{"compound": "the reaction CCCC* → 2 C2* on Mo(110)", "method": "rev-vdW-DF2", "remark": "this method missed its lab check", "reaction barrier measured from the adsorbed reactant [eV]": 0.56}